When GdAl₂Ge₂ in P3̄m1 is calculated with r²SCAN, the bulk elastic modulus is 77 GPa. We ran r²SCAN on Ba3Ta2O8 in R-3m and found that its bulk elastic modulus is 75 GPa. When AgZnGaSe3 in C2221 is calculated with r²SCAN, the bulk elastic modulus is 60 GPa. We ran r²SCAN+rVV10 on AsO₂ in Pnma and found that its bulk elastic modulus is 44 GPa. When MnMo₇S₁₆ in Amm2 is calculated with r²SCAN+rVV10, the bulk elastic modulus is 56 GPa. We ran r²SCAN on half-Heusler MgNiBi and found that its bulk elastic modulus is 78 GPa. We ran r²SCAN+rVV10 on ErBiCl₆ in C2 and found that its bulk elastic modulus is 13 GPa. When Na₂BaMnV₂O₈ in P3̄ is calculated with r²SCAN+U, the bulk elastic modulus is 74 GPa. We ran r²SCAN on BeSiAsP in Cc and found that its bulk elastic modulus is 92 GPa. When BeGeN₂ in Pmc2₁ is calculated with r²SCAN, the bulk elastic modulus is 212 GPa. When Ba2GdMoO6 in C2/m is calculated with r²SCAN+U, the bulk elastic modulus is 140 GPa. We ran LDA on TiGeSi in C2/c and found that its bulk elastic modulus is 146 GPa. We ran r²SCAN+rVV10 on CrGe₈As₇Te₂₀ in Cm and found that its bulk elastic modulus is 36 GPa. When Hg₂SiO₄ in Pnma is calculated with r²SCAN, the bulk elastic modulus is 70 GPa. We ran r²SCAN+U+rVV10 on NiV2O6 in C2/c and found that its bulk elastic modulus is 73 GPa. When Nb₂Te in C2/m is calculated with r²SCAN+D4, the bulk elastic modulus is 120 GPa.